ωB97M-V//r²SCAN+rVV10 run on methylated a-SiO2 (SiOCH model) with 2.8 Si-CH3 and 1.4 OH per nm², reaction O-[C10H23Si]* + Ru(EtCp)2 → O-Ru(EtCp)* + [C10H23Si]EtCp (Ru(EtCp)2 = bis(ethylcyclopentadienyl)ruthenium) at a full inhibitor layer of (dimethylamino)dimethyl(octyl)silane (bound by SiMe2(nOct)(NMe2) + H* → SiC10H23* + C2H7N; 0.7 per nm²), in-plane cell area 1.45 nm² (remark: not checked against measurements; a higher saddle may lie on the way; from a constrained structure, not a true saddle; one patch of a glass that a learned potential made; the slab may have a lower form) finished: transition-state level, with the zero of energy at the separated reactants = 2.94 eV, Ea from the adsorbed state = 3.76 eV
B3LYP-D4/C-PCM run on second transition state in the aqueous cleavage of the Si-O bond of Si(OSiH3)2(SiH3)-OSiH3 (a cluster model of silicon's native oxide) by water, 3 further explicit waters, in pure water, associative path; at this point: Si-O breaks and H transfer finished: Si-O bond distance (bond to the leaving group) = 1.947 angstrom, magnitude of the imaginary frequency ν‡ = 463 cm^-1
harmonic transition-state theory on r²SCAN+rVV10//rev-vdW-DF2 run on the reaction N2H4* → 2 NH2* on Mo(110) precovered with 2.3 (Cp) per nm², 1.75 nm² cell (remark: the same calculation in rev-vdW-DF2 missed its lab check on clean surfaces' barriers) finished: log10 k_fwd (s⁻¹) at 200 °C = 10.8, log10 k_fwd (s⁻¹) at 300 °C = 11.2, log10 k_fwd (s⁻¹) at 400 °C = 11.6, log10 of the reverse reaction rate per site in s⁻¹ at unit coverages and 300 °C = -15.5
LAK on r²SCAN geometries run on melt-quenched amorphous InGaZnO4 (quench rate 270 K/ps), O atom (bonded to 1 In and 2 Ga at 1.86 to 2.34 Å), sample 5, generated by quenching, no defect introduced (remark: such values missed their lab check; a learned potential made the glass) finished: ¹⁷O C_Q = 4.36 MHz
RPBE//rev-vdW-DF2 run on SiClN(CH3)2 adsorbed on Si-terminated ZrSi2(021) (axes c < a < b) (remark: the same calculation in rev-vdW-DF2 missed its lab check) finished: formation energy relative to CH4(g), NH3(g), SiH4(g), HCl(g) and H2(g) = 1.21 eV
ωB97M-V/SMD//B3LYP-D4 run on Si–H bond scission by HF2⁻(aq) in the Si(OSiH3)(SiH3)2–H cluster representing the native oxide of Si, associative attack at 1 molar etchant, with 3 more water molecules included explicitly (remark: this method missed its lab check; the change with temperature is unreliable; rough, as its top isn't a saddle) finished: ΔG‡ at 80 °C (maximum rise in G from the reactants or any prior minimum) = 93.6 kJ mol⁻¹, log10 of the pseudo-first-order Eyring rate constant per bond in s⁻¹ at 80 °C and 1 mol/L etchant = -1.0
PBEsol on r²SCAN+rVV10 geometries run on rutile TiO2, (101) film strained 25% of the way to the lattice of RhO2, space group P21/c, the ideal rutile cell's axes (remark: this method missed its lab check) finished: optical dielectric constant along the a axis = 7.45, ε^∞_bb = 7.40, optical permittivity ε∞ along c = 8.83
HSE run on scandium and tantalum co-doped tetragonal-phase Hf0.5Zr0.5O2 (P42/nmc), at 3.12% and 3.12% of cation sites, respectively, stress-free, Hf15Zr15ScTaO64 SQS supercell, one configuration (remark: not checked against measurements) finished: calculated band-gap energy (counting any defect levels) = 5.6 eV
GGA-PBEsol run on polar orthorhombic (Pca21) HfO2 with Gd on 12.5% of the cation sites, Ti on 6.25% of the cation sites and compensating vacancies on 3.12% of the O sites, stress-free, one quasi-random Hf26Gd4Ti2O62 cell, single domain, axis 1 the long one and 3 along the polarization as counted from fluorite (remark: not checked against measurements; the polar phase is strongly distorted) finished: piezoelectric coefficient e33 = -0.65 C/m², piezoelectric coefficient e31 = -0.60 C/m², piezoelectric coefficient e32 = -0.56 C/m², piezoelectric coefficient e15 = 0.05 C/m², piezoelectric coefficient e24 = 0.70 C/m²
transition-state theory on rev-vdW-DF2//r²SCAN+rVV10 run on amorphous HfO2 with 6.7 OH per nm², (cyclopentadienyl)tris(dimethylamido)hafnium adsorbed on a full inhibitor layer of 2,2,6,6-tetramethyl-3,5-heptanedione (enol) (bound by Hthd + OH* → C11H19O2* + H2O; 1.7 per nm²), 1.19 nm² cell (remark: not checked against measurements; one patch of a glass that a learned potential made; with estimated vibrations) finished: log10 of the first-order rate constant for molecular desorption in s⁻¹ at 150 °C = 12.4
RPBE run on lone Ag ad-atom on Ru(0001) (remark: the same calculation in r2SCAN+rVV10 missed its lab check on metal adatoms) finished: atomic adsorption energy with respect to the isolated atom (negative means binding) = -2.142 eV
PBEsol + Boltzmann transport with a constant mean free path run on MoNiP (space group P-62m, No. 189), r2SCAN-optimized geometry (remark: not checked against measurements) finished: Δρ⊥/ρ0 (orbital, averaged over three axes, Bλ = 100 T·nm) = 0.94 %, Δρ⊥/ρ0 (orbital, averaged over three axes, Bλ = 1000 T·nm) = 25 %, orbital LMR at B × MFP = 100 T nm (mean of three axes) = 0.28 %, orbital LMR at B × MFP = 1000 T nm (mean of three axes) = 5.5 %